First-principles data

ScGaAl2N4 (space group Pm, monoclinic), biaxial ε_∥ = +1.5%, (010) plane by r2SCAN meta-GGA -> lowest ω_opt(Γ) (< 0 if imaginary) 150.5 cm-1, average ε_∞ 5.152, direction-averaged n(0) 2.270
KMgSb (space group P4/nmm, tetragonal) by AM05 -> lowest ω_opt(Γ) (< 0 if imaginary) 74.28 cm-1
NbWTe4, 2D sheet, +1.5% equibiaxial in-plane strain by DFT (PBE) -> lowest ω_opt(Γ) (< 0 if imaginary) 66.37 cm-1
BN, sheet by MACE-MPA-0 (machine-learned potential) -> lowest ω_opt(Γ) (< 0 if imaginary) 540.4 cm-1
ScAlN2 (space group P-3m1), +1.5% biaxial strain in the (0001) plane, other dimensions held by DFT (PBEsol) -> lowest ω_opt(Γ) (< 0 if imaginary) 119.7 cm-1
WMoS2Se2 (space group P-6m2) by PBE+D3(BJ) -> lowest ω_opt(Γ) (< 0 if imaginary) 29.99 cm-1
TiZrS4 (space group P3m1, trigonal), +1.5% [11-20] uniaxial strain, lateral dimensions fixed by PET-MAD-S 1.6+D3(BJ) (machine-learned potential) -> lowest ω_opt(Γ) (< 0 if imaginary) 22.28 cm-1
BiSbSTe2 (space group R3m, rhombohedral) by PBE+D3(BJ) -> lowest ω_opt(Γ) (< 0 if imaginary) 47.11 cm-1
TiS2 (space group P-3m1), +3% biaxial strain in the (0001) plane, other dimensions held by DFT-LDA -> lowest ω_opt(Γ) (< 0 if imaginary) 154.4 cm-1
HfGeO4 (space group Cmmm, orthorhombic) by DFT (PBE) -> lowest ω_opt(Γ) (< 0 if imaginary) 138.1 cm-1
B20 CoGe (space group P213) by DFT (PBEsol) -> lowest ω_opt(Γ) (< 0 if imaginary) 144.5 cm-1
half-Heusler ZrNiGe (space group F-43m) by DFT (PBE) -> lowest ω_opt(Γ) (< 0 if imaginary) 208.7 cm-1
antiperovskite Ca3NBi (space group Pm-3m) by PET-OMat-S (machine-learned potential) -> lowest ω_opt(Γ) (< 0 if imaginary) 98.58 cm-1
Li4H3O3I (space group P21/m, monoclinic) by PW91 -> lowest ω_opt(Γ) (< 0 if imaginary) 46.24 cm-1
BaCaHg2O4 (space group P4/mmm, tetragonal) by MACE-MPA-0 (machine-learned potential) -> lowest ω_opt(Γ) (< 0 if imaginary) -102.4 cm-1
CrSi2-type TaGe2 by PET-OMat-S (machine-learned potential) -> lowest ω_opt(Γ) (< 0 if imaginary) 83.57 cm-1